Simulation summary

β-Si3N4(0001) surface with 6.0 NH2 and 6.0 NH groups per nm², surface N atom (bonded to 2 H and Si, and to Ta of the adsorbate; donating 2 H bonds to N; level with the adsorbate-free surface's top heavy atom) beside intact adsorbed TaF5, 0.67 nm⁻² coverage by HSE06 ΔSCF on r2SCAN+rVV10 geometries (remark: its lab check passed, but had no case like this) -> core-level N 1s binding energy (from the vacuum level of the adsorbate-free surface, calibrated to one measured line) 403.03 eV, core-level N 1s binding-energy shift (relative to the substrate's own line) 2.60 eV